DFT results

MoOCl4(ads) → MoCl4(ads) + O(ads) on Mo(321) at a Cl precoverage of 7.2 nm⁻², lateral cell area: 1.11 nm²
functional: harmonic transition-state theory on optB88-vdW//rev-vdW-DF2
remark: the same calculation in rev-vdW-DF2 missed its lab check on clean surfaces' barriers; the layer rearranges into a higher form than its reference, and a lower one may exist; an adsorbed state may be short-lived; it may split as it lands; further bonds break past the saddle
log10 of the backward rate constant in s⁻¹ (300 °C, per site at unit coverages): -0.3

the reaction cyclo[CH(SiI3)CHCHCHCH]* → (Cp)* + SiI3* on Si-terminated HfSi(210) (axes b < c < a)
functional: harmonic transition-state theory on r2SCAN+rVV10//rev-vdW-DF2
remark: the same calculation in rev-vdW-DF2 missed its lab check on barriers; an adsorbate has partly split; it probably has a faster way to split; further bonds break past the saddle
log10 of the backward rate constant in s⁻¹ (300 °C, per site at unit coverages): -3.9

SiHCl3* dissociation into SiHCl2* and Cl* on Si-terminated CoSi2(111) with 5.4 preadsorbed Co atoms per nm², lateral cell area: 1.12 nm²
functional: harmonic transition-state theory on r2SCAN+rVV10//rev-vdW-DF2
remark: the same calculation in rev-vdW-DF2 missed its lab check on clean surfaces' barriers; may include the slab's own magnetism; the program warned about an electronic state; DFT didn't follow the whole path
log10 of the backward rate constant in s⁻¹ (300 °C, per site at unit coverages): -5.9
log10 of the reaction probability per collision from the gas (300 °C): -0.1

the reaction AlH(CH3)2* → Al(CH3)2* + H* on Al-terminated RuAl(100) precovered with 16.7 O per nm², 1.07 nm² cell
functional: harmonic transition-state theory on rev-vdW-DF2
remark: this method missed its lab check on clean surfaces' barriers; the surface itself rearranges; the layer rearranges into a lower form than its reference; an adsorbed state may be short-lived; the layer has a lower arrangement that the search missed; only an estimate, as no saddle converged; may be too fast, as any rise to the separated fragments isn't counted
log10 of the backward rate constant in s⁻¹ (300 °C, per site at unit coverages): -3.2

step in which adsorbed cyclo[C(CH3)CH2CH2CH2CH] gives up H to the Al-terminated ZrAl3(110) surface of the D0_23 phase, leaving cyclo[C(CH3)CH2CH2CHCH]*
functional: harmonic transition-state theory on RPBE//rev-vdW-DF2
log10 of the backward rate constant in s⁻¹ (300 °C, per site at unit coverages): 2.9
log10 of the reaction probability per collision from the gas (300 °C): -15.3

reaction Ru(EtCp)* + O* → Ru(cyclo[C(CHCH3)CHCHCHCH])* + OH* on Ru(0001)
functional: harmonic transition-state theory on rev-vdW-DF2
remark: this method missed its lab check on barriers; an adsorbate's ring lies on the surface, and has nearly left its metal; the barrier may be too low, as DFT didn't follow the whole path
log10 of the backward rate constant in s⁻¹ (300 °C, per site at unit coverages): 5.9

surface step Si3H8* + F* → SiH3SiH2SiH2* + HF* on the Mo/Si-terminated (110) surface of tetragonal MoSi2
functional: harmonic transition-state theory on rev-vdW-DF2
remark: this method missed its lab check on barriers; a bond is so stretched that an adsorbate may be little more than its pieces
log10 of the backward rate constant in s⁻¹ (300 °C, per site at unit coverages): 9.2

dissociation of adsorbed SiH2I2 into SiHI2* and H* on Si-terminated TaSi2(10-12) bearing 3.9 N(CH3)2 per nm², lateral cell area: 1.53 nm²
functional: harmonic transition-state theory on RPBE//rev-vdW-DF2
remark: the surface itself rearranges; the layer rearranges into a higher form than its reference, and a lower one may exist; the barrier may be far too high, as the top wasn't joined to the reactant; no saddle, as the path falls straight to the products
log10 of the backward rate constant in s⁻¹ (300 °C, per site at unit coverages): 9.1

the reaction AlH(CH3)2* → AlH(CH3)* + CH3* on Al-terminated Al3Ti(110) precovered with 3.6 CH3CH(CH3)O per nm², 1.4 nm² cell
functional: harmonic transition-state theory on r2SCAN+rVV10//rev-vdW-DF2
remark: the same calculation in rev-vdW-DF2 missed its lab check on clean surfaces' barriers; the layer rearranges into a higher form than its reference, and a lower one may exist; only an estimate, as no saddle converged; may be too fast, as any rise to the separated fragments isn't counted
log10 of the backward rate constant in s⁻¹ (300 °C, per site at unit coverages): 6.3

the reaction SiI3* → SiI2* + I* on Ni/Si-terminated NiSi(010) (axes b < a < c)
functional: harmonic transition-state theory on r2SCAN+rVV10//rev-vdW-DF2
remark: the same calculation in rev-vdW-DF2 missed its lab check on barriers
log10 of the backward rate constant in s⁻¹ (300 °C, per site at unit coverages): 3.2

reaction CO* → C* + O* on Si-terminated NbSi2(10-12) precovered with 13.7 Si per nm², lateral cell area: 1.53 nm²
functional: harmonic transition-state theory on optB88-vdW//rev-vdW-DF2
remark: the same calculation in rev-vdW-DF2 missed its lab check on clean surfaces' barriers; the layer has a lower arrangement that the search missed; the surface itself rearranges
log10 of the backward rate constant in s⁻¹ (300 °C, per site at unit coverages): -4.9
log10 of the reaction probability per collision from the gas (300 °C): -0.8

reaction RhCp(CO)2* → Rh(cyclo[CCHCHCHCH])(CO)2* + H* on Rh(111) precovered with 5.7 CO per nm², lateral cell area: 1.57 nm²
functional: harmonic transition-state theory on RPBE//rev-vdW-DF2
remark: a ligand is bound by another atom than usual; an adsorbate's ring lies on the surface, and has nearly left its metal; the barrier may be too high, as the path starts above the reactants' lowest state
log10 of the backward rate constant in s⁻¹ (300 °C, per site at unit coverages): 4.0

Si3H8* → SiH3SiH2* + SiH3* on the Si/Ti-terminated C54-TiSi2(131) surface, indexed with a < b < c
functional: harmonic transition-state theory on optB88-vdW//rev-vdW-DF2
remark: the same calculation in rev-vdW-DF2 missed its lab check on barriers; an adsorbate has partly split; it probably has a faster way to split; only an estimate, as no saddle converged
log10 of the backward rate constant in s⁻¹ (300 °C, per site at unit coverages): 0.1

AlH(CH3)2Cl* → AlH(CH3)2* + Cl*, Al/Cu-terminated θ-CuAl2(101)
functional: harmonic transition-state theory on optB88-vdW//rev-vdW-DF2
remark: the same calculation in rev-vdW-DF2 missed its lab check on barriers
log10 of the backward rate constant in s⁻¹ (300 °C, per site at unit coverages): 10.2

reaction Hf(MeCp)2(NH)* → Hf(MeCp)(NH)* + (MeCp)* on Hf/N-terminated HfN(100)
functional: harmonic transition-state theory on optB88-vdW//rev-vdW-DF2
remark: the same calculation in rev-vdW-DF2 missed its lab check on barriers
log10 of the backward rate constant in s⁻¹ (300 °C, per site at unit coverages): 8.8

the reaction Ir(MeCp)(chd)* + O* → Ir(cyclo[CH2CHCHCHCHCH])(MeCp)* + OH* on Ir(100), chd: 1,3-cyclohexadiene
functional: harmonic transition-state theory on optB88-vdW//rev-vdW-DF2
remark: the same calculation in rev-vdW-DF2 missed its lab check on barriers; a bond is so stretched that an adsorbate may be little more than its pieces; an adsorbate's ring lies on the surface, and has nearly left its metal; DFT didn't follow the whole path
log10 of the backward rate constant in s⁻¹ (300 °C, per site at unit coverages): -2.4

*Mo(NH2)(HI)I2 → *Mo(NH2)I2 + *HI on β-Mo2N(001) (Mo/N-terminated)
functional: harmonic transition-state theory on RPBE//rev-vdW-DF2
remark: the program warned about an electronic state
log10 of the backward rate constant in s⁻¹ (300 °C, per site at unit coverages): 8.6

elementary step Si2H6(ads) + F(ads) → SiH3SiH2(ads) + HF(ads) on the Si-terminated (110) surface of Mo5Si3
functional: harmonic transition-state theory on rev-vdW-DF2
remark: this method missed its lab check on barriers; an earlier saddle may be higher; a reactant or product has no intact minimum
log10 of the backward rate constant in s⁻¹ (300 °C, per site at unit coverages): 8.3

the reaction CH2C* → CH2* + C* on Al/Co-terminated CoAl(110)
functional: harmonic transition-state theory on optB88-vdW//rev-vdW-DF2
remark: the same calculation in rev-vdW-DF2 missed its lab check on barriers
log10 of the backward rate constant in s⁻¹ (300 °C, per site at unit coverages): 0.6

SiH2I2* → SiH2I* + I* step on PtSi(011) with Si termination, axes b < a < c, and 17.7 Pt per nm² preadsorbed, lateral cell area: 1.58 nm²
functional: harmonic transition-state theory on rev-vdW-DF2
remark: this method missed its lab check on clean surfaces' barriers; the surface itself rearranges; an adsorbed state may be short-lived; the saddle is mainly another motion than the bond's breaking; further bonds break past the saddle
log10 of the backward rate constant in s⁻¹ (300 °C, per site at unit coverages): -2.3

SiH2I2* → SiHI2* + H* on a CoSi(100) slab (Co/Si-terminated) with a preadsorbed Cp coverage of 1.9 nm⁻², lateral cell area: 1.56 nm²
functional: harmonic transition-state theory on r2SCAN+rVV10//rev-vdW-DF2
remark: the same calculation in rev-vdW-DF2 missed its lab check on clean surfaces' barriers; the slab's lower magnetic state isn't used
log10 of the backward rate constant in s⁻¹ (300 °C, per site at unit coverages): 7.9
log10 of the reaction probability per collision from the gas (300 °C, if the layer doesn't block it): 0.0

the reaction Si3H8* + Br* → SiH3SiH2SiH2* + HBr* on Si-terminated tetragonal WSi2(112) precovered with 6.4 Br per nm², 1.24 nm² cell
functional: harmonic transition-state theory on RPBE//rev-vdW-DF2
remark: the surface itself rearranges; the layer rearranges into a lower form than its reference; the layer has a lower arrangement that the search missed; the barrier may be too high, as the path starts above the reactants' lowest state; the layer rearranges into a higher form than its reference, and a lower one may exist
log10 of the backward rate constant in s⁻¹ (300 °C, per site at unit coverages): 0.1

H elimination from adsorbed SiH3CH3 to adsorbed SiH2CH3 on Si-terminated RhSi(011) (MnP-type, lattice axes b < a < c) carrying 8.8 Cl/nm², lateral cell area: 1.58 nm²
functional: harmonic transition-state theory on rev-vdW-DF2
remark: this method missed its lab check on clean surfaces' barriers; may be too fast, as any rise to the separated fragments isn't counted
log10 of the backward rate constant in s⁻¹ (300 °C, per site at unit coverages): 5.2

Ta(CH3)2(NH2)Cl2(ads) → Ta(CH3)(NH2)Cl2(ads) + CH3(ads) on ε-TaN(10-11) (N termination)
functional: harmonic transition-state theory on optB88-vdW//rev-vdW-DF2
remark: the same calculation in rev-vdW-DF2 missed its lab check on barriers
log10 of the backward rate constant in s⁻¹ (300 °C, per site at unit coverages): 2.9